Simulation summary

Formula  Space group  Method  Result
C4H6AgN3O5  Pnma  r2SCAN+rVV10  electrons per atom (filled shells, N 2p) 3.0; band centre from the valence band top (filled shells, N 2p) -6.76 eV; electrons per atom (filled shells, H 1s) 0.6; band centre from the valence band top (filled shells, H 1s) -6.59 eV
Ba2Cu2VF12  P-1  r2SCAN+U  electrons per atom (filled shells, F 2p) 5.7; band centre from the valence band top (filled shells, F 2p) -3.48 eV
orthorhombic La2TiO5  -  r2SCAN meta-GGA  electrons per atom (filled shells, La 5d) 1.1; band centre from the valence band top (filled shells, La 5d) -2.17 eV; electrons per atom (filled shells, La 4f) 0.2; band centre from the valence band top (filled shells, La 4f) -1.12 eV; electrons per atom (filled shells, Ti 3d) 2.0; band centre from the valence band top (filled shells, Ti 3d) -2.74 eV
Ba8CoTi3Si8O32  P4  r2SCAN+U  electrons per atom (filled shells, Si 3p) 0.9; band centre from the valence band top (filled shells, Si 3p) -3.89 eV; electrons per atom (filled shells, O 2p) 5.2; band centre from the valence band top (filled shells, O 2p) -2.18 eV
V3Rh5  Amm2  r2SCAN meta-GGA  electrons per atom (filled shells, V 3d) 3.8; band centre from the Fermi level (filled shells, V 3d) -1.96 eV; electrons per atom (filled shells, Rh 4d) 8.2; band centre from the Fermi level (filled shells, Rh 4d) -3.16 eV
Sc3RuIn3Sn2  P-62m  r2SCAN meta-GGA  electrons per atom (filled shells, In 5p) 2.2; band centre from the Fermi level (filled shells, In 5p) -3.37 eV; electrons per atom (filled shells, Sn 5s) 1.3; band centre from the Fermi level (filled shells, Sn 5s) -7.98 eV; electrons per atom (filled shells, Sn 5p) 3.2; band centre from the Fermi level (filled shells, Sn 5p) -2.84 eV
Ca5MnO6  C2/m  r2SCAN+U  electrons per atom (filled shells, Mn 3d) 5.2; band centre from the valence band top (filled shells, Mn 3d) -2.50 eV; electrons per atom (filled shells, O 2p) 5.4; band centre from the valence band top (filled shells, O 2p) -2.16 eV
LaInGe  Cmcm  r2SCAN meta-GGA  electrons per atom (filled shells, La 5d) 2.2; band centre from the Fermi level (filled shells, La 5d) -2.07 eV; electrons per atom (filled shells, La 4f) 0.2; band centre from the Fermi level (filled shells, La 4f) -1.29 eV; electrons per atom (filled shells, In 5s) 1.1; band centre from the Fermi level (filled shells, In 5s) -5.28 eV
Co2C  Pnnm  r2SCAN meta-GGA  electrons per atom (filled shells, Co 3d) 7.7; band centre from the Fermi level (filled shells, Co 3d) -2.13 eV; electrons per atom (filled shells, C 2p) 3.4; band centre from the Fermi level (filled shells, C 2p) -5.77 eV
Ni2PdSe2  I4/mmm  r2SCAN meta-GGA  electrons per atom (filled shells, Ni 3d) 8.8; band centre from the Fermi level (filled shells, Ni 3d) -2.05 eV; electrons per atom (filled shells, Pd 4d) 9.3; band centre from the Fermi level (filled shells, Pd 4d) -2.77 eV; electrons per atom (filled shells, Se 4p) 4.5; band centre from the Fermi level (filled shells, Se 4p) -4.78 eV
LiV2O4  R-3m  r2SCAN+U  electrons per atom (filled shells, V 3d) 3.0; band centre from the Fermi level (filled shells, V 3d) -3.58 eV; electrons per atom (filled shells, O 2p) 5.0; band centre from the Fermi level (filled shells, O 2p) -4.66 eV
Ba6HgTe3I2  C2/m  r2SCAN+rVV10  electrons per atom (filled shells, Ba 5p) 6.0; band centre from the Fermi level (filled shells, Ba 5p) -14.85 eV; electrons per atom (filled shells, Hg 5d) 10; band centre from the Fermi level (filled shells, Hg 5d) -7.62 eV; electrons per atom (filled shells, Te 5s) 1.9; band centre from the Fermi level (filled shells, Te 5s) -11.63 eV